monoclinic Ti3Zr2Si4 [P2_1/c], (010)-oriented surface, 13.5 Å thin film by HSE => vacuum work function 3.2 eV